Calculated properties

RPA@PBEsol predicts that RuPd₅ (space group P6̄2m, No. 189) (remark: doubtful: it includes the strain energy of another functional's geometry) has a formation enthalpy of 0.11 eV per atom. OFR2 gives HfRuN (space group P4/nmm, No. 129) a formation enthalpy of -1.19 eV per atom. SevenNet-l3i5 (machine-learned potential) predicts that Li₃AgTe (space group P6₃/m, No. 176) has a formation enthalpy of -0.51 eV per atom. DFT (LDA) gives Li₂TlAsO₄ (space group I4̄2m, No. 121) (remark: doubtful: it includes the strain energy of another functional's geometry) a formation enthalpy of -1.79 eV per atom. DFT (LDA) gives Hg₂AgAlS₄ (space group I4̄2m, No. 121) a formation enthalpy of -0.56 eV per atom. optB88-vdW predicts that WNb2CN2 (space group Amm2) (remark: doubtful: it includes the strain energy of another functional's geometry) has a formation enthalpy of -0.89 eV per atom. DFT-PBEsol gives ScRbO2 (space group P63/mmc) a formation enthalpy of -2.50 eV per atom. DFT (LDA) predicts that LaGeN₂F (space group Cmcm, No. 63) (remark: doubtful: it includes the strain energy of another functional's geometry) has a formation enthalpy of -1.34 eV per atom. DFT-PBEsol gives CdMgSSe (space group Pm) a formation enthalpy of -0.96 eV per atom. r2SCAN+rVV10 gives CdAlBiS (space group R3m, No. 160) (remark: doubtful: it includes the strain energy of another functional's geometry) a formation enthalpy of -0.41 eV per atom. DFT-HSE06 gives TaNbW₈Mo₂ (space group P1̄, No. 2) a formation enthalpy of -0.07 eV per atom. optB86b-vdW predicts that Hf2Ga (space group I4/mmm) has a formation enthalpy of -0.34 eV per atom. PET-OMAD-S (machine-learned potential) predicts that ordered Ga₀.₄Al₀.₆N (space group R3m, No. 160) has a formation enthalpy of -1.13 eV per atom. MACE-MPA-0 (machine-learned potential) predicts that CsRb₂Na₃P₂ (space group R3̄m, No. 166) has a formation enthalpy of -0.21 eV per atom. DFT-PBEsol gives HgTl₂PbBr₄ (space group C2/m, No. 12) a formation enthalpy of -0.81 eV per atom. DFT-PBEsol predicts that Cs₃Ag₃As₂ (space group R3̄m, No. 166) has a formation enthalpy of -0.34 eV per atom. DFT-PBEsol gives MgBeZn4Se2Te4 (space group Cm) a formation enthalpy of -0.55 eV per atom. PET-OMat-S (machine-learned potential) gives WNb (space group Fd3̄m, No. 227) a formation enthalpy of -0.04 eV per atom. vdW-DF-cx gives Cd2GaAl2 (space group P2/m) (remark: doubtful: it includes the strain energy of another functional's geometry) a formation enthalpy of 0.15 eV per atom. AM05 gives ScAuS₂ (space group R3m, No. 160) a formation enthalpy of -1.03 eV per atom. vdW-DF-cx gives Na₃AgI₃Br (space group Pm3̄m, No. 221) a formation enthalpy of -1.37 eV per atom. rMS-RPBEl gives PtNiSi₂ (space group P4mm, No. 99) (remark: doubtful: it includes the strain energy of another functional's geometry) a formation enthalpy of -0.50 eV per atom. DFT-r2SCAN predicts that Hf₂Co (space group P3̄m1, No. 164) (remark: doubtful) has a formation enthalpy of 0.05 eV per atom. PBEsol+D4 predicts that AlInGaBAs₄ (space group Pm, No. 6) has a formation enthalpy of -0.07 eV per atom.